Computed values

Task: estimate the transition-state theory on rev-vdW-DF2//r2SCAN+rVV10 (no better than guessing on published processes) result for the initial uptake of RuO4 after the inhibitor benzenethiol (100 Pa; a layer with a one-molecule gap in each cell wherever it stays) on clean TiN(100) vs. a-SiO₂ with 4.1 OH/nm² (precursor pressure at the surface 10 Pa) (remark: this method missed its lab check on sticking probabilities; first steps on ideal surfaces, not a film's selectivity; one patch of a glass that a learned potential made; the limits are for a further step that takes 1 s or no time; the slab has a lower form; this approach missed its lab check on selectivity; uptake on TiN(100) is rough).
Answer: lower bound of log10 of the TiN(100)-to-SiO₂ uptake-rate ratio at 150 °C 12.2, lower bound of log10 of the TiN(100)-to-SiO₂ uptake-rate ratio at 250 °C 10.7, lower bound of log10 of the TiN(100)-to-SiO₂ uptake-rate ratio at 350 °C 9.6, upper bound of the log10 uptake-rate ratio of TiN(100) to SiO₂ at 150 °C 24.7, upper bound of the log10 uptake-rate ratio of TiN(100) to SiO₂ at 250 °C 23.1 and upper bound of the log10 uptake-rate ratio of TiN(100) to SiO₂ at 350 °C 21.9